DFT results

mercury sulfide (P63mc), (10-10) face, 10.8 Å thick
functional: PBEsol
E_surf: 0.3 J m-2

Mg3ZnO4 (R-3m), (11-20) surface, 4.5 Å film
functional: PET-OMAD-S (machine-learned potential)
E_surf: 2.2 J m-2

ThCr2Si2-type Ru2BaAs2, (101) face, 7.8 Å thick
functional: PET-MAD-S 1.6 (machine-learned potential)
E_surf: 1.3 J m-2

MgAg3 (I4/mmm), (100) surface, 4.1 Å film
functional: EAM (force field)
E_surf: 0.8 J m-2

PdNiSi2 (palladium nickel silicide) (Pmn21), (010) face, 21.5 Å thick
functional: PBEsol
E_surf: 1.9 J m-2

CdZnTe2 (cadmium zinc telluride) (P3m1), (11-20) face, 4.5 Å thick
functional: PBE+D3(BJ)
remark: doubtful: it includes the strain energy of another functional's geometry
E_surf: 0.4 J m-2

WMoSi4 (tungsten molybdenum silicide) (Cmme), (110) face, 7.9 Å thick
functional: PET-OMAD-S (machine-learned potential)
E_surf: 2.7 J m-2

Cd3Se2S (Imm2), (100) face, 8.6 Å thick
functional: Stillinger-Weber (force field)
E_surf: 0.8 J m-2

NaZnAs (P4/nmm), (100) surface, 8.2 Å film
functional: PBEsol
E_surf: 0.5 J m-2

dihafnium sulfide (P63/mmc), (10-10) face, 5.9 Å thick
functional: revPBE
remark: doubtful: it includes the strain energy of another functional's geometry
E_surf: 2.0 J m-2

ε-SnAg3 (Pmmn), (100) face, 4.9 Å thick
functional: PBE+D3
remark: doubtful: it includes the strain energy of another functional's geometry
E_surf: 1.0 J m-2

B2 TiZn (Pm-3m), (110) surface, 13.1 Å film
functional: r2SCAN
remark: doubtful: it includes the strain energy of another functional's geometry
E_surf: 2.1 J m-2

Ni3C (R-3c), (10-10) surface, 6.5 Å film
functional: PET-OMat-S (machine-learned potential)
E_surf: 2.2 J m-2

ZnHg4SeTe4 (R3m), (11-20) face, 9.0 Å thick
functional: PBEsol
E_surf: 0.2 J m-2

ScCu3In2O6 (C2/m), (010) surface, 4.9 Å film
functional: SevenNet-0 (machine-learned potential)
E_surf: 0.8 J m-2

ZrCuSi2 (zirconium copper silicide) (P4/nmm), (100) face, 7.3 Å thick
functional: AM05
remark: doubtful: it includes the strain energy of another functional's geometry
E_surf: 2.2 J m-2